DFT (PBEsol) predicts that Hf on the Ta site (HfTa) in tetragonal tantalum monoarsenide [I4$_1$md] (substituted fraction x = 1/18) (remark: doubtful) has an energy of substitution of -0.76 eV.
MACE-MPA-0 (machine-learned potential) gives monoclinic Sc$_5$Fe [C2/m] a min. optical phonon freq. at Γ (imag. as negative) of 105.5 cm-1.
DFT (r2SCAN) predicts that the (001) surface plane of orthorhombic Sr$_2$Au [Pnnm] (6.7 Å thick film) has a calculated bandgap energy of 0.00 eV.
SevenNet-l3i5 (machine-learned potential) gives a neutral vacancy on the Ca sublattice (VCa) in orthorhombic Sr$_2$CaMoN$_4$ [Pmn2$_1$] (32-atom simulation cell, with respect to the elemental phases) an E$_{form}$ of 3.01 eV.
mBJ predicts that a neutral Sc-on-In antisite defect (ScIn) in monoclinic YSc$_3$In$_2$N$_6$ [P2/m] (24-site supercell) has a calculated largest spacing between adjacent energy levels near the Fermi level of 1.720 eV and a calculated gap between the highest occupied and lowest unoccupied levels of 1.720 eV.
PET-MAD-S 1.6 (machine-learned potential) predicts that a neutral S self-interstitial ($\mathrm{S_{i}}$) in monoclinic Cd$_5$ZnS$_2$Se$_4$ [Cm] (36-atom simulation cell, with respect to the elemental phases) has an E$_{form}$ of 0.97 eV.
DFT (r2SCAN) gives Rh on the Cu site (RhCu) in triclinic cupric tungstate [P-1] (substituted fraction x = 1/4) (remark: not the ground state) an a of 4.630 angstrom, a b-axis lattice constant of 4.915 angstrom, a unit-cell parameter c of 5.756 angstrom, an average distance from the dopant site to its 4 nearest neighbors of 2.015 angstrom and a relative change in mean atomic volume of -2.000 %.
r²SCAN+SOC gives the (010) surface plane of monoclinic Rb$_2$ZrCl$_4$Br$_2$ [C2/m] (3.6 Å thick film) a CBM depth below vacuum of 3.38 eV.
DFT (r2SCAN) predicts that B on the C site (BC) in rhombohedral Ti$_2$RhC [R-3m] (substituted fraction x = 1/7) has an a of 3.005 angstrom, a unit-cell parameter c of 19.60 angstrom, an average distance from the dopant site to its 6 nearest neighbors of 2.159 angstrom and a relative change in mean atomic volume of 0.831 %.
DFT (PBEsol) predicts that In substituting for Si in MnFeSi2 [Fm-3m] (1 in 16) has an a of 5.548 angstrom, an average distance from the dopant site to its 8 nearest neighbors of 2.500 angstrom and a relative change in mean atomic volume of 2.928 %.
r²SCAN+D3(BJ)-ATM+SOC gives the (11-20) surface plane of rhombohedral RhTeS$_2$ [R-3m] (7.1 Å thick film) a density of states within about 0.2 eV of the Fermi energy of 0.304 states/eV per atom.
vdW-DF3-opt2 gives the (100) surface plane of tetragonal Sr$_4$Bi$_2$O [I4mm] (12.4 Å thick film) a work function φ of 3.21 eV.
DFT (r2SCAN) gives the (010) surface plane of monoclinic AgIn$_2$Te$_3$I [Cm] (8.9 Å thick film) a surface energy of 0.32 J m-2.
hybrid DFT (HSE06) gives the (0001) surface of Li2ZnSi [P63/mmc] (12.2 Å film) a work function φ of 2.32 eV.
DFT (PBEsol) predicts that the (100) surface of PuTe2 [P4/nmm] (10.9 Å film) has a total magnetic moment per atom of 1.61 μB/atom.
GAM predicts that Cu3AgGa2Al2Te8 [C2] (remark: doubtful: it includes the strain energy of another functional's geometry) has a formation energy per atom of -0.07 eV/atom.